Simulation summary

formula, space group, theory, L*, a* coordinate in CIELAB color space, CIELAB b*, metric chroma C*ab
La2IrAgAu, "P4/nmm, no. 129", r2SCAN meta-GGA, 76, 9, 2, 9
La2GeS, "R-3m, no. 166", r²SCAN+rVV10, 62, 5, -3, 5
Sc3IrGaAl2Ge2, "Amm2, no. 38", r2SCAN meta-GGA, 75, 1, 0.00, 1
V6AuSb, "Pm-3, no. 200", r2SCAN meta-GGA, 81, 0.00, 1, 1
SrRh6Si3As, "P-6m2, no. 187", r2SCAN meta-GGA, 78, -2, 6, 6
Ta2NbW, "Fm-3m, no. 225", r2SCAN meta-GGA, 75, 2, -1, 3
Ca2Rh5ZnAs2, P4/mbm, r2SCAN meta-GGA, 78, 0.00, 9, 9
Sc4Ir5Ga, P4/mmm, r2SCAN meta-GGA, 76, -1, 14, 14
Sc2AuZn3, "Pmm2, no. 25", r2SCAN meta-GGA, 77, 4, 7, 8
Y6C2O2N, C2/m, r2SCAN meta-GGA, 60, -2, 6, 7
Sb2Po2S, "R-3m, no. 166", r²SCAN+rVV10, 86, -2, -1, 2
TiRhZnAl, F-43m, r2SCAN meta-GGA, 78, 6, 7, 9
Li2PtGa, F-43m, r2SCAN meta-GGA, 90, -1, 13, 13
Sc4AuC2Bi, "P-6m2, no. 187", r2SCAN meta-GGA, 74, -2, -2, 3
Ba7BiSb2O2, "I4/mmm, no. 139", r²SCAN+rVV10, 63, -5, -2, 5
ScAu4In, "C2/m, no. 12", r2SCAN meta-GGA, 82, 0.00, 5, 5